DFT results

A N dopant on an O site paired with a N dopant on an O site in hafnon (HfSiO4) (charge -1, spin 1/2, about C1 symmetry, nucleus: Hf with 2 N at 2.03 to 2.24 Å and 6 O at 2.15 to 2.36 Å, 2.24 Å from the atom with the most spin) was studied in r2SCAN on HSE06 geometries (remark: this charge is never the stable one), where its N↑ − N↓ in the atom's Voronoi cell equals -0.019 electrons.
Within DD-PBE0 on HSE06 geometries, a Cl dopant on a C site paired with a B dopant on a Si site in 4H-SiC (4H polytype, charge +1, spin 1/2, on the hexagonal site of C and the quasi-cubic site of Si, about C1 symmetry, nucleus: Si with 3 C at 1.83 Å, 1 Cl at 2.48 Å and 3 Si at 2.64 Å, with the most spin) is found to have a N↑ − N↓ in the atom's Voronoi cell of 0.304 electrons.
A Ti dopant on a Hf site paired with a Sc dopant on a Hf site in monoclinic HfO2 [P21/c, No. 14] (charge 0, spin 1/2, about C1 symmetry, nucleus: Hf with 7 O at 2.05 to 2.23 Å, 2.23 Å from the atom with the most spin) was studied in PBEsol on HSE06 geometries (remark: a lower, rearranged state exists), where its N↑ − N↓ in the atom's Voronoi cell equals -0.009 electrons.
Within DD-PBE0 on HSE06 geometries, a missing Ga atom paired with a Se dopant on an As site in cubic GaAs (charge 0, spin 1, about Cs symmetry, nucleus: Ga with 4 As at 2.44 to 2.47 Å, 2.44 Å from the atom with the most spin, mean of 2 alike) (remark: the ground state is unsure) is found to have a N↑ − N↓ in the atom's Voronoi cell of 0.014 electrons.
A Co dopant on a Sn site in rutile SnO2 (charge +1, spin 1, about C2v symmetry, nucleus: Sn with 6 O at 2.06 to 2.09 Å, 3.15 Å from the atom with the most spin, mean of 2 alike) was studied in HSE (remark: the ground state is unsure), where its N↑ − N↓ in the atom's Voronoi cell equals -0.002 electrons, its s-orbital spin population in the atom's PAW sphere equals -0.001 electrons, its p-orbital spin population in the atom's PAW sphere equals -0.001 electrons and its d contribution to the site's PAW-sphere spin magnetisation equals -0.001 electrons.
W on Hf's site next to a vacancy of O in HfZrO4 [Pc] (polar orthorhombic phase, Hf and Zr in alternate (001) planes, charge +1, spin 1/2, on the O site with 2 Hf and 2 Zr at a mean 2.19 Å, about C1 symmetry, nucleus: Zr with 6 O at 2.03 to 2.34 Å, 3.35 Å from the atom with the most spin) was studied in HSE, where its N↑ − N↓ in the atom's Voronoi cell equals -0.009 electrons, its s-orbital spin population in the atom's PAW sphere equals -0.001 electrons, its p-orbital spin population in the atom's PAW sphere equals -0.001 electrons and its d contribution to the site's PAW-sphere spin magnetisation equals -0.001 electrons.
A Zr dopant on a La site paired with a F dopant on an O site in A-La2O3 (charge +1, spin 1/2, on the O site with 6 La at a mean 2.73 Å, about C1 symmetry, nucleus: O with 1 Zr at 2.14 Å and 3 La at 2.31 to 2.37 Å, 2.14 Å from the atom with the most spin) was studied in r2SCAN on HSE06 geometries, where its N↑ − N↓ in the atom's Voronoi cell equals 0.070 electrons.
Within DD-PBE0 on HSE06 geometries, Se on Si's site next to Se on Si's site in diamond cubic Si [Fd-3m] (charge +1, spin 1/2, about D3d symmetry, nucleus: Si with 4 Si at 2.35 to 2.36 Å, 3.86 Å from the atom with the most spin, mean of 6 alike) (remark: probably depends on the cell's size; sensitive to the k-mesh) is found to have a N↑ − N↓ in the atom's Voronoi cell of 0.006 electrons.